First-principles data

## CaZnGe (P31m), neutral Ca(Ge) (3-fold site), simulation box of 27 atoms
r²SCAN results
average displacement of first-nearest-neighbor atoms away from the defect site: 0.212 Å
largest displacement of a host atom: 0.278 Å

## Nb₃Fe₇CoAl (P3m1), neutral Co(Fe) (next to 6 Fe), simulation box of 36 atoms
r²SCAN results
remark: not the ground state
average displacement of first-nearest-neighbor atoms away from the defect site: -0.013 Å
largest displacement of a host atom: 0.014 Å

## Ba2S (P4/nmm), neutral Ba vacancy (13-fold site), 24-atom cell
r²SCAN results
average displacement of first-nearest-neighbor atoms away from the defect site: 0.189 Å
largest displacement of a host atom: 0.189 Å

## Ga7AsSb6 (Imm2), neutral Sb-on-Ga antisite (site 2 of 4), 28-atom cell
r²SCAN results
average displacement of first-nearest-neighbor atoms away from the defect site: 0.278 Å
largest displacement of a host atom: 0.418 Å

## HfTiN (C2/m), neutral Ti(Hf), simulation box of 36 atoms
r²SCAN results
average displacement of first-nearest-neighbor atoms away from the defect site: -0.033 Å
largest displacement of a host atom: 0.036 Å

## MgRh2Si (Fm-3m), neutral Si-on-Mg antisite, 32-atom cell
r²SCAN results
average displacement of first-nearest-neighbor atoms away from the defect site: -0.102 Å
largest displacement of a host atom: 0.102 Å

## ordered In₀.₂₅Ga₀.₂₅Al₀.₅P (R3m), neutral V(Al) (site 2 of 2), simulation box of 32 atoms
r²SCAN results
average displacement of first-nearest-neighbor atoms away from the defect site: 0.041 Å
largest displacement of a host atom: 0.067 Å

## Cd₂ZnS₂Te (Cm), neutral V(Te), simulation box of 36 atoms
r²SCAN results
average displacement of first-nearest-neighbor atoms away from the defect site: -0.134 Å
largest displacement of a host atom: 0.760 Å